First-principles data

Within DFT-LDA, the (100) surface of InAl2As2Sb (I-4m2) (8.5 Å film) (remark: doubtful: it includes the strain energy of another functional's geometry) is found to have a specific surface energy of 0.73 J m-2. Within r²SCAN, Pb₃STeSe (C2/m, monoclinic) is found to have a Hill shear modulus of 26.93 GPa, a Young's modulus E in the Hill approximation of 68.24 GPa, a frequency of the highest optical mode at Γ in the computed cell of 189.4 1/cm, a mixing energy relative to Pb₃STe₂ and Pb₃SSe₂ in the P-3m1 structure of 13.99 meV/atom, a Voigt-Reuss-Hill Poisson ratio ν_VRH of 0.267 and an aggregate compressional wave velocity VP of 3.279 km s⁻¹.